Computed values

Ga2O3 (space group C2/m), β-gallia-type structure, axes b < c < a, β = 104°, in shear on (100) along [010], other stresses relaxed
functional: HSE06 on r2SCAN geometries
remark: the same calculation in r2SCAN missed its lab check; the functionals may not fail in the same way; in r2SCAN an instability sets in before the peak
ideal shear strength (estimated at the r2SCAN peak strain): 14.0 GPa

Au (space group Fm-3m, no. 225), shear plane (111), shear direction [-1-12], remaining stresses zero
functional: RPBE
remark: the same calculation in r2SCAN missed its lab check; in r2SCAN an instability sets in before the peak
τ<sub>ideal</sub> (true shear stress, first peak): 1.58 GPa

Al (space group Fm-3m), under a constant hydrostatic tension of 2 GPa, in shear on (111) along [11-2], other stresses relaxed, stress and strain counted from the hydrostatic state
functional: RPBE
remark: not checked against measurements; in r2SCAN an instability sets in before the peak
τ<sub>ideal</sub> (true shear stress, first peak): 2.67 GPa
engineering shear strain γ<sub>m</sub> corresponding to the stress maximum: 19.8 %

Si (space group Fd-3m, no. 227), (111)[11-2] shear at a constant hydrostatic pressure of 4 GPa, other stress components relaxed, stress and strain relative to the hydrostatic state
functional: HSE06 on r2SCAN geometries
remark: not checked against measurements; a rough estimate, from a coarse k-mesh
ideal shear strength (estimated at the r2SCAN peak strain): 8.61 GPa

titanium nitride (TiN) (space group Fm-3m, no. 225), sheared along [1-10] on (110) with all other stress components relaxed to a constant 2 GPa hydrostatic tension, stress and strain in excess of their hydrostatic values
functional: RPBE
remark: not checked against measurements; in r2SCAN an instability sets in before the peak
τ<sub>ideal</sub> (true shear stress, first peak): 24.1 GPa
engineering shear strain γ<sub>m</sub> corresponding to the stress maximum: 19 %

C (space group Fd-3m, no. 227), shear plane (111), shear direction [-1-12], remaining stresses zero
functional: RPBE
remark: the same calculation in r2SCAN missed its lab check; the crystal gives way abruptly
τ<sub>ideal</sub> (true shear stress, first peak): 125.8 GPa

gallium arsenide (GaAs) (space group F-43m, no. 216), sheared along [11-2] on (111) with all other stress components relaxed to a constant 2 GPa hydrostatic tension, stress and strain in excess of their hydrostatic values
functional: r²SCAN
remark: not checked against measurements; another distortion may set in much earlier
τ<sub>ideal</sub> (true shear stress, first peak): 6.57 GPa
engineering shear strain γ<sub>m</sub> corresponding to the stress maximum: 42 %

aluminum nitride (AlN) (space group P6<sub>3</sub>mc, no. 186), ordered alloy with Ga substituting for 1 of 6 Al atoms, wurtzite phase, neutral Al<sub>5</sub>GaN<sub>6</sub> cell with P31m symmetry, sheared on the (10-10) plane in the [-12-10] direction, all other stresses relaxed to zero
functional: GGA-PBEsol
remark: not checked against measurements; earlier instabilities weren't tested
τ<sub>ideal</sub> (true shear stress, first peak): 17.4 GPa
engineering shear strain γ<sub>m</sub> corresponding to the stress maximum: 22.9 %
relative change in ideal shear strength τ<sub>max</sub> vs. the pure host: 3.9 %

Mo (space group Im-3m), in shear on (123) along [-1-11], other stresses relaxed
functional: r²SCAN
remark: this method missed its lab check
τ<sub>ideal</sub> (true shear stress, first peak): 16.4 GPa
τ<sub>ideal</sub>/G: 0.122

indium phosphide (InP) (space group F-43m, no. 216), shear plane (111), shear direction [-1-12], remaining stresses zero
functional: HSE06 on r2SCAN geometries
remark: the same calculation in r2SCAN missed its lab check; in r2SCAN an instability sets in before the peak
ideal shear strength (estimated at the r2SCAN peak strain): 9.38 GPa

SrTiO3 (space group Pm-3m), cubic perovskite structure, in shear on (110) along [1-10], other stresses relaxed
functional: GGA-PBEsol
remark: the same calculation in r2SCAN missed its lab check; in r2SCAN the structure is unstable, or nearly so, even before it's strained; earlier instabilities weren't tested
τ<sub>ideal</sub> (true shear stress, first peak): 22.9 GPa

Cu (space group Fm-3m, no. 225), shear plane (110), shear direction [1-10], remaining stresses zero
functional: GGA-PBEsol
remark: the same calculation in r2SCAN missed its lab check
τ<sub>ideal</sub> (true shear stress, first peak): 2.65 GPa

Fe (space group Im-3m), in shear on (110) along [1-11], other stresses relaxed
functional: GGA-PBEsol
remark: this method missed its lab check; functionals differ widely for this metal
τ<sub>ideal</sub> (true shear stress, first peak): 9.62 GPa
τ<sub>ideal</sub>/G: 0.107

lithium niobium oxide (LiNbO<sub>3</sub>) (space group R3c, no. 161), structure type LiNbO<sub>3</sub>, shear plane (01-12), shear direction [01-1-1], other σ<sub>ij</sub> = 0
functional: HSE06 on r2SCAN geometries
remark: the same calculation in r2SCAN missed its lab check; the functionals may not fail in the same way
ideal shear strength (estimated at the r2SCAN peak strain): 9.49 GPa

tantalum nitride (TaN) (space group P-6m2, no. 187), structure type WC, shear plane (0001), shear direction [1-100], other σ<sub>ij</sub> = 0
functional: GGA-PBEsol
remark: the same calculation in r2SCAN missed its lab check
τ<sub>ideal</sub> (true shear stress, first peak): 28.6 GPa

ZrO2 (space group P42/nmc), tetragonal structure, in shear on (010) along [001], other stresses relaxed
functional: GGA-PBEsol
remark: the same calculation in r2SCAN missed its lab check
τ<sub>ideal</sub> (true shear stress, first peak): 1.05 GPa